DFT results

When C49 TiSi2 (Cmcm) is calculated with rVV10, the DOS near EF (about ±0.2 eV) is 0.266 states/eV per atom. We ran MACE-MPA-0 (machine-learned potential) on Ru4Pd4Ni (I4/mmm) (+1% uniaxial strain along [001]) and found that its V/N is 14 Å³ per atom. When VNbO5 (No. 129) (uniaxially strained by +1.5% along [100], zero transverse strain) is calculated with r2SCAN+D3(BJ), the nearest-neighbor distance averaged over all atoms is 1.781 angstrom, the shortest V–X distance (X in the first shell) is 1.608 angstrom and the longest center-to-vertex distance in the V coordination polyhedron is 1.608 angstrom. When Nb3Ru4Zn (No. 166) is calculated with hybrid DFT (HSE06), the V/N is 15 Å³ per atom. We ran DSH on LuCl3 (lutetium chloride) (No. 59) and found that its computed direct gap Eg,dir is 7.123 eV and its median optical excitation energy is 12.59 eV. We ran SevenNet-l3i5 (machine-learned potential) on Cs2TaBr6 (No. 225) (remark: without LO-TO splitting) and found that its highest phonon wavenumber at q = 0 (without LO–TO splitting) is 188 cm⁻¹. We ran LDA+SOC on CsVCl6 (R-3m) and found that its ΔEf is -1.5 eV/atom. When AsSe (P21/c) (+1% uniaxial strain along [010]) is calculated with rev-vdW-DF2, the electron effective mass is 0.53 m_0.